First-principles data

formula	space group	theory	result
titanium orthosilicate	Cmmm	rMS-RPBEl	electron effective mass 0.87 electron masses
Au3Pd	I4/mmm	DFT-r2SCAN	resistivity times mean free path, ρλ (along c) 10.57 10⁻¹⁶ Ω m²; energy relative to the Pmm2 structure -37.04 meV/atom